Simulation summary

compound; space group; system; theory; surface formation energy [J m-2]
Zn2O(SO4); C2/m, #12; (001) slab, terminated by O over S; DFT-r2SCAN; 0.5